{"compound": "Ag2H", "space_group": "P-3m1, no. 164", "method": "PBEsol", "formation energy [eV per atom]": 0.14}
{"compound": "ordered CuGa0.5Al0.5O2", "space_group": "P-3m1, no. 164", "method": "PBEsol", "remark": "without LO-TO splitting", "highest zone-center phonon [cm⁻¹]": 775}